crystal  symmetry  method  remark  largest spin moment on one atom [μB]
Mn2AlSi  No. 123  HSE06  doubtful: the cells may be in different spin or electronic states, so their differences needn't come from the stated change  1.591